DFT results

| compound | space group | method | remark | net magnetic moment [μB/atom] |
|---|---|---|---|---|
| GeSi7 | Pmn2_1 | DFT-HSE06 | - | 0.00 |
| ScB2C | Pbam | DFT-r2SCAN | - | 0.00 |
| Ta2CuGeSi2As | P4/nmm | DFT-r2SCAN | - | 0.00 |
| KBa2Cr4P4 | I4mm | r²SCAN+rVV10 | the magnetic order is undecided | 0.00 |
| Nb7C6 | C2/m | DFT-r2SCAN | - | 0.00 |
| Li3PtCu5Sn3 | Cmc21 | DFT-r2SCAN | - | 0.00 |
| CuNiVO4 | Imma | r²SCAN+rVV10 | the magnetic order is undecided | 0.00 |
| Zr5AgGa3 | P6_3/mcm | DFT-r2SCAN | - | 0.00 |
| Ca2AuN | Cmcm | r²SCAN+rVV10 | - | 0.00 |
| Ba3SrTi4O12 | I4mm | r²SCAN+rVV10 | - | 0.00 |
| TiBrCl | R3m | HSE06+D3 | the magnetic order is undecided | 0.00 |
| ZnBe2S3 | Cmc2_1 | r²SCAN+rVV10 | - | 0.00 |
| Zr2In2Si3Te | Pmmm | r²SCAN+rVV10 | - | 0.00 |
| Ti3HgC2 | P6_3/mmc | DFT-r2SCAN | - | 0.00 |
| BaSrW2O8 | I-4 | DFT-r2SCAN | - | 0.00 |
| NiCoSn2O6 | R-3 | r²SCAN+U | - | 0.10 |